CeSn (space group Pm-3m, cubic)
functional: HSE
remark: doubtful: the cells may be in different spin or electronic states, so their differences needn't come from the stated change
ΔE (vs. I41/amd phase): -297.5 meV/atom

MoGa (space group Pnma, orthorhombic)
functional: vdW-DF-C09
remark: doubtful: it includes the strain energy of another functional's geometry
ΔE (vs. I41/amd phase): -11.25 meV/atom

BaGe2 (space group P6/mmm, hexagonal)
functional: HSE
remark: doubtful: it includes the strain energy of another functional's geometry
ΔE (vs. I41/amd phase): 50.94 meV/atom